formula & case & functional & remark & result \\
\hline
conversion of surface-bound CH$_{3}$OH to surface-bound CH$_{2}$OH and one H adatom on Ir(111) with acac preadsorbed at an areal density of 1.9 nm⁻² & 1.61 nm² cell, acac: acetylacetonate & RPBE//rev-vdW-DF2 & the reactant is unbound in this method, so this means little & barrier height from the adsorbed reactant to the transition state 0.58 eV \\
the reaction Ru(acac)2(CO)2* → Ru(acac)(CO)2* + acac* on Ru(10-15) & acac: acetylacetonate & RPBE//rev-vdW-DF2 & the barrier may be far too high, as the path may not begin at the reactant's lowest pose; DFT didn't follow the whole path & barrier height from the adsorbed reactant to the transition state 0.60 eV \\
the reaction Ru(CH3CH(CH2)CH3)Cl(CO)3* → RuCl(CO)3* + CH3CH(CH2)CH3* on Al/Ru-terminated RuAl(110) & - & RPBE//rev-vdW-DF2 & a ligand is bound by another atom than usual; only an estimate, as no saddle converged & barrier height from the adsorbed reactant to the transition state 1.90 eV \\
dissociation of adsorbed MoO$_{2}$Cl$_{2}$ into adsorbed MoO$_{2}$Cl and Cl on H-covered, Si-terminated tetragonal MoSi$_{2}$(112) (7.3 H nm⁻²) & surface cell area 1.24 nm² & RPBE//rev-vdW-DF2 & the surface itself rearranges; the layer rearranges into a higher form than its reference, and a lower one may exist; an adsorbed state may be short-lived; it may split as it lands & barrier height from the adsorbed reactant to the transition state 0.14 eV \\
*SiF$_{2}$ → *SiF + *F over Pt(111) & - & optB88-vdW//rev-vdW-DF2 & the same calculation in rev-vdW-DF2 missed its lab check; the top lies below the separated reactants or products & barrier height from the adsorbed reactant to the transition state 1.69 eV; E$_{TS}$ relative to the gas-phase reactant -1.59 eV \\
the reaction Ni(CH2CHCH2)(Cp)* → Ni(CH2CHCH)(Cp)* + H* on Ni-terminated δ-Ni2Si(100) (axes b < a < c) precovered with 3.8 Cl per nm² & 1.05 nm² cell & RPBE//rev-vdW-DF2 & the layer rearranges into a higher form than its reference, and a lower one may exist; the barrier may be too high, as the path starts above the reactants' lowest state; the reactant is unbound in this method, so this means little & barrier height from the adsorbed reactant to the transition state 0.23 eV \\
elementary step Rh(CH$_{2}$CHCH$_{2}$)(CO)* + * → Rh(CH$_{2}$CHCH$_{2}$)* + CO* on Rh(100) & - & RPBE//rev-vdW-DF2 & - & barrier height from the adsorbed reactant to the transition state 0.26 eV \\
reaction OH* → H* + O* on Si-terminated IrSi(011) (axes b < a < c) precovered with 15.3 Si per nm² & surface cell area 1.57 nm² & r2SCAN+rVV10//rev-vdW-DF2 & the same calculation in rev-vdW-DF2 missed its lab check on clean surfaces' barriers; the barrier may be too high, as the path starts above the reactants' lowest state; the surface itself rearranges; the layer is metastable & barrier height from the adsorbed reactant to the transition state 0.88 eV; TS energy shift, covered minus clean surface, gas-referenced -0.87 eV \\